Calculated properties

BaMgSbF (P4/nmm, No. 129) by r2SCAN+rVV10 => Ba root mean square displacement (1D RMSD) at 0 K 0.040 Å, Mg root mean square displacement (1D RMSD) at 0 K 0.059 Å, Sb root mean square displacement (1D RMSD) at 0 K 0.040 Å, F root mean square displacement (1D RMSD) at 0 K 0.067 Å
Ho3Au3Sb4 (I-43d, No. 220) by r2SCAN => Ho root mean square displacement (1D RMSD) at 0 K 0.036 Å, Au root mean square displacement (1D RMSD) at 0 K 0.035 Å, Sb root mean square displacement (1D RMSD) at 0 K 0.036 Å